Computed values

crystal; symmetry; functional; chromium 3d density of states at the Fermi energy per eV per chromium atom; platinum 5d density of states at the Fermi energy per eV per platinum atom; zinc 3d density of states at the Fermi energy per eV per zinc atom
Cr₂Pt₉Zn; P4/mmm; DFT-r2SCAN; 1.11; 0.93; 0.008